DFT results

* clean Mo(110), surface Mo atom (bonded to 10 Mo, and to W of the adsorbate; level with the adsorbate-free surface's top heavy atom) beside the adsorbed product of the step WF5* → WF4* + F* (earlier: WF6 dissociates at its bond to F), adsorbed at an areal density of 0.89/nm²: r2SCAN ΔSCF on r2SCAN+rVV10 geometries (remark: its lab check passed, but had no case like this; the product may have lower forms) Mo 3d5/2 binding energy (referenced to the Fermi level, calibrated to one measured line) 227.59 eV, Mo 3d5/2 CLS relative to the substrate component -0.31 eV, Mo 3d5/2 BE shift from the substrate line (initial-state part only) -0.33 eV, final-state relaxation term in BE(Mo 3d5/2) − BE(substrate Mo 3d5/2) 0.02 eV